Simulation summary

Crystal; Symmetry; Functional; Remark; Result
rhombohedral CaZrO3; R-3, no. 148; r2SCAN+rVV10; doubtful; hole eff. mass (directional harmonic avg.) 2.468 m0
tetragonal ordered In0.2Al0.8Sb; I-4, no. 82; r2SCAN+D3(BJ); -; hole eff. mass (directional harmonic avg.) 0.179 m0
rhombohedral Li3Ba2SrP3; R32, no. 155; DFT-PBEsol; -; "hole eff. mass (directional harmonic avg.) 0.187 m0; GH 26.88 GPa; Young's modulus (Voigt–Reuss–Hill average) 66.56 GPa; maximum phonon frequency at Γ (simulation cell) 402.5 cm⁻¹; mixing energy relative to LiSrP and LiBaP in the P-6m2 structure 6.431 meV/atom; polycrystalline Poisson's ratio ν (Hill average) 0.238"
RbN3; P4/mmm; DFT-PBEsol; -; "hole eff. mass (directional harmonic avg.) 2.089 m0; GH 6.07 GPa; Young's modulus (Voigt–Reuss–Hill average) 16.56 GPa; C11 33.45 GPa; C12 6.80 GPa"
SrCaZr2O6; Imm2; DFT (r2SCAN); doubtful; hole eff. mass (directional harmonic avg.) 2.200 m0
Cd5Hg3S8; P3m1; r2SCAN+D3(BJ)-ATM+SOC; -; hole eff. mass (directional harmonic avg.) 0.398 m0
rhombohedral NaAsSe2; R3m, no. 160; DFT (r2SCAN); -; hole eff. mass (directional harmonic avg.) 0.683 m0
monoclinic Mg3Zr2TiN6; C2/m, no. 12; DFT (r2SCAN); -; "hole eff. mass (directional harmonic avg.) 0.481 m0; maximum phonon frequency at Γ (simulation cell) 672.4 cm⁻¹; mixing energy relative to MgTiN2 and MgZrN2 in the R-3m structure 22.67 meV/atom"
cubic LiYPtSn; F-43m, no. 216; MS2; -; hole eff. mass (directional harmonic avg.) 0.256 m0
trigonal KScS2; P-3m1, no. 164; DFT-PBEsol; -; "hole eff. mass (directional harmonic avg.) 0.467 m0; GH 30.84 GPa; Young's modulus (Voigt–Reuss–Hill average) 77.28 GPa; C11 99.20 GPa; C12 32.75 GPa"
triclinic ordered Zn0.5Cd0.5Se0.5Te0.25S0.25; P1, no. 1; DFT (r2SCAN); -; hole eff. mass (directional harmonic avg.) 0.278 m0
triclinic ordered AgAl0.5Ga0.5STe; P1, no. 1; r2SCAN+D3(BJ)+SOC; -; "hole eff. mass (directional harmonic avg.) 0.331 m0; mixing energy relative to AgAlSTe and AgGaSTe in the Cc structure 0.721 meV/atom"
rhombohedral ScGaO3; R32, no. 155; hybrid DFT (HSE06); doubtful; hole eff. mass (directional harmonic avg.) 1.384 m0
rhombohedral NaNbS3; R-3, no. 148; SOGGA11; -; "hole eff. mass (directional harmonic avg.) 0.943 m0; GH 15.82 GPa; Young's modulus (Voigt–Reuss–Hill average) 41.55 GPa; C11 72.79 GPa; C12 33.43 GPa"
monoclinic Al2S2Se; C2/m, no. 12; r2SCAN+D3(BJ); -; hole eff. mass (directional harmonic avg.) 0.656 m0
tetragonal BaAl2Po4; I422, no. 97; DFT-PBEsol; -; hole eff. mass (directional harmonic avg.) 0.196 m0
tetragonal Rb2NaZrOF5; I4mm, no. 107; r2SCAN+D3(BJ)-ATM; doubtful; hole eff. mass (directional harmonic avg.) 3.793 m0
CdGePBi; I212121; MVS; doubtful: the gap is so narrow that the bands may be inverted; hole eff. mass (directional harmonic avg.) 0.063 m0
monoclinic AuSbS2; Pm, no. 6; BEEF-vdW; doubtful; hole eff. mass (directional harmonic avg.) 1.368 m0
orthorhombic Na2ZnO2; Ibam, no. 72; DFT (r2SCAN); doubtful; hole eff. mass (directional harmonic avg.) 1.658 m0
rhombohedral LiCrSe2; R3m, no. 160; HSE12s; -; "hole eff. mass (directional harmonic avg.) 0.493 m0; maximum atom-resolved spin moment 3.193 μ_B"
trigonal GaAsSiTe; P3m1, no. 156; HLE16; -; hole eff. mass (directional harmonic avg.) 0.424 m0
monoclinic SrZrP2O8; C2/m, no. 12; DFT (r2SCAN); doubtful; hole eff. mass (directional harmonic avg.) 5.386 m0
monoclinic PtTeBr2; P21/m, no. 11; rev-vdW-DF2; -; hole eff. mass (directional harmonic avg.) 0.800 m0
tetragonal MgSc2Se4; I-42m, no. 121; DFT (LDA); -; "hole eff. mass (directional harmonic avg.) 1.355 m0; GH 7.79 GPa; Young's modulus (Voigt–Reuss–Hill average) 21.32 GPa; C11 32.06 GPa; C12 27.06 GPa"
orthorhombic CsRbCaClI3; Imm2, no. 44; DFT-PBEsol; doubtful; hole eff. mass (directional harmonic avg.) 1.912 m0
monoclinic BaSr5Se2Te4; C2/m, no. 12; DFT (r2SCAN); -; "hole eff. mass (directional harmonic avg.) 0.432 m0; maximum phonon frequency at Γ (simulation cell) 148.5 cm⁻¹; mixing energy relative to Sr3SeTe2 and Ba3SeTe2 in the Immm structure 6.720 meV/atom"
trigonal ordered Rb0.5K0.5AgTe; P-3m1, no. 164; DFT-PBEsol; -; "hole eff. mass (directional harmonic avg.) 0.112 m0; GH 15.81 GPa; Young's modulus (Voigt–Reuss–Hill average) 39.72 GPa; C11 76.89 GPa; C12 34.67 GPa"
monoclinic GaAl4BN6; Cm, no. 8; PBEsol+D3(BJ); -; hole eff. mass (directional harmonic avg.) 0.751 m0
rhombohedral ordered AlP0.25As0.25Sb0.5; R3m, no. 160; optB88-vdW; -; hole eff. mass (directional harmonic avg.) 0.239 m0
trigonal BaSr2As2; P-3m1, no. 164; mTASK; doubtful; hole eff. mass (directional harmonic avg.) 1.532 m0
monoclinic AlNbO4; P2/c, no. 13; DFT-PBEsol; doubtful; hole eff. mass (directional harmonic avg.) 2.082 m0